Simulation summary

| Formula | Symmetry | Theory | Density of states at the Fermi level [per eV per atom] |
|---|---|---|---|
| InLa5Sn2 | I4/mcm, no. 140 | r2SCAN | 0.64 |
| AuIn2Te | Pmn21 | r²SCAN+rVV10 | 0.18 |
| MgTi6S12 | C2/m | r2SCAN | 0.48 |
| InMo6Te6 | C2/m, no. 12 | r²SCAN+rVV10 | 0.39 |
| AgCl6Pt | C2/c, no. 15 | r²SCAN+rVV10 | 0.22 |
| BaGe2PdSn | I4mm, no. 107 | r2SCAN | 0.35 |
| Cr6Ni16Si7 | Fm-3m, no. 225 | r2SCAN | 0.57 |
| CuLa4Pt3 | Pm, no. 6 | r2SCAN | 0.82 |
| Ga2Ni3Tb | P6/mmm, no. 191 | r2SCAN | 0.47 |
| AuSc2Zn16 | R3m, no. 160 | r2SCAN | 0.28 |
| BaIr2Zn | R3m, no. 160 | r2SCAN | 0.56 |
| La2Pd3RhSn4 | P-4m2, no. 115 | r2SCAN | 0.60 |
| B2OsTm | Pnma, no. 62 | r2SCAN | 0.35 |
| PdZn3Zr12 | P4/mmm, no. 123 | r2SCAN | 0.95 |
| Cu2GaPt | F-43m, no. 216 | r2SCAN | 0.31 |
| RhSn4Sr2Zn3 | P-4m2, no. 115 | r2SCAN | 0.45 |
| GeMgNi2 | Cmcm, no. 63 | r2SCAN | 0.32 |
| RhSn4 | P3121, no. 152 | r2SCAN | 0.35 |
| CuS10Zr5 | P1, no. 1 | r2SCAN | 0.37 |
| AsBaBiPt | Cmcm, no. 63 | r²SCAN+rVV10 | 0.32 |
| AgB2Pt2 | I4/mmm, no. 139 | r2SCAN | 0.24 |
| RhRu3 | P-6m2, no. 187 | r2SCAN | 0.79 |
| Sr3Pd2Sn3 | Cmcm | r2SCAN | 0.75 |
| GaYZr | P4/nmm, no. 129 | r2SCAN | 0.75 |